Computed values

At the PBEsol level, tetragonal FeCo5Zn2 [I4/mmm] shows a magnetic moment per atom of 1.2 μB/atom.

At the PBEsol level, monoclinic Co4Ru3Al [Cm] shows a magnetic moment per atom of 0.6 μB/atom.

According to r2SCAN, CoPt2Ni8 [C2/m] has a magnetic moment per atom of 0.8 μB/atom.

At the TASK level, tetragonal Fe3SnCd2 [P4/mmm] shows a magnetic moment per atom of 1.3 μB/atom.

According to PBEsol, monoclinic Ta4RuCo7 [P2/m] (under biaxial strain of +2.4% in the (001) plane) has a magnetic moment per atom of 0.2 μB/atom.

According to PBEsol, orthorhombic Mg2DyIn3 [Cmmm] has a magnetic moment per atom of 0.8 μB/atom.

At the TASK level, Mn2Ru5RhGa4 [Cm] (+3% biaxial strain in the (010) plane) (remark: not the ground state) shows a magnetic moment per atom of 0.5 μB/atom.

According to r2SCAN-L, tetragonal HfCrPt6 [P4/mmm] has a magnetic moment per atom of 0.4 μB/atom.

According to r2SCAN, monoclinic Mn3Pt7 [C2/m] has a magnetic moment per atom of 1.4 μB/atom.

At the HSEsol level, CoRuCu10 [Cm] (Cm order) shows a magnetic moment per atom of 0.3 μB/atom.

In the lab, MnSi (P213) shows a saturation moment per atom of 0.2 μB (B20, spontaneous moment per Mn; helimagnetic in zero field). According to EV93, B20 MnSi [P213] has a magnetic moment per atom of 0.5 μB/atom.

At the HSE06 level, trigonal Ni2Mn [P-3m1] (remark: not the ground state) shows a magnetic moment per atom of 1.8 μB/atom.

At the r2SCAN level, monoclinic Ir2CoZn [C2/m] (parallel (FM) spin order) shows a magnetic moment per atom of 0.7 μB/atom.

At the LDA level, orthorhombic Hf2Zr2CrN5 [Immm] (FM spin arrangement) shows a magnetic moment per atom of 0.2 μB/atom.

According to HSE06, D019 WCo3 (under biaxial strain of +1.6% in the (10-10) plane) has a magnetic moment per atom of 0.8 μB/atom.

At the r2SCAN level, tetragonal UPdAs2 [P4/nmm] shows a magnetic moment per atom of 0.0 μB/atom.